Calculated properties

Ag1 Ge2 In1 O6 [No. 15] was studied in r2SCAN, where its electron density of states mass equals 0.29 m_e, its effective density of conduction states at 300 K equals 3.9e+18 per cm³, its distance to the next conduction band equals 3.18 eV, its hole mass equals 9.5 m_e, its hole density of states mass equals 12 m_e and its effective density of valence states at 300 K equals 1e+21 per cm³.
Br8 Ca3 Mn1 [No. 166] was studied in r2SCAN+U+rVV10, where its electron density of states mass equals 0.73 m_e, its effective density of conduction states at 300 K equals 1.6e+19 per cm³, its distance to the next conduction band of its spin equals 0.12 eV, its hole mass equals 2.0 m_e, its hole density of states mass equals 2.8 m_e and its effective density of valence states at 300 K equals 1.2e+20 per cm³.
Within r2SCAN+rVV10, C$_4$H$_{12}$N$_2$S$_2$Zn [No. 15] is found to have an electron density of states mass of 2.5 m_e, an effective density of conduction states at 300 K of 1e+20 per cm³, a distance to the next conduction band of 0.21 eV, a hole mass of 6.6 m_e, a hole density of states mass of 11 m_e and an effective density of valence states at 300 K of 9.2e+20 per cm³.
Within r2SCAN, GaN (gallium(III) nitride) [No. 136] is found to have an electron density of states mass of 0.20 m_e, an effective density of conduction states at 300 K of 2.2e+18 per cm³, a distance to the next conduction band of 2.86 eV, a hole mass of 1.3 m_e, a hole density of states mass of 2.7 m_e and an effective density of valence states at 300 K of 1.1e+20 per cm³. When GaN (wurtzite, P63mc) is measured, the hole mass is 0.8 m_e (approximate).
C$_5$H$_{12}$N$_2$S [No. 15] was studied in r2SCAN+rVV10, where its electron density of states mass equals 6.2 m_e, its effective density of conduction states at 300 K equals 3.8e+20 per cm³, its distance to the next conduction band equals 0.07 eV, its hole mass equals 1.7 m_e, its hole density of states mass equals 2.5 m_e and its effective density of valence states at 300 K equals 1e+20 per cm³.
Within r2SCAN, Cr1 Li1 S2 [No. 164] is found to have an electron density of states mass of 4.1 m_e, an effective density of conduction states at 300 K of 2.1e+20 per cm³, a distance to the next conduction band of its spin of 0.12 eV, a hole mass of 3.7 m_e, a hole density of states mass of 7.9 m_e and an effective density of valence states at 300 K of 5.5e+20 per cm³.
Within r2SCAN, PdP3O9 [P-1] is found to have an electron density of states mass of 7.8 m_e, an effective density of conduction states at 300 K of 5.5e+20 per cm³, a distance to the next conduction band of its spin of 0.07 eV, a distance to the conduction bottom of the other spin of 0.28 eV, a hole mass of 20 m_e and a hole density of states mass of 8.1 m_e.
Within r2SCAN, Cu3 F12 Ru1 Tl2 [No. 12] is found to have an electron density of states mass of 4.7 m_e, an effective density of conduction states at 300 K of 2.6e+20 per cm³, a distance to the next conduction band of its spin of 0.16 eV, a distance to the conduction bottom of the other spin of 0.47 eV, a hole mass of 24 m_e and a hole density of states mass of 13 m_e.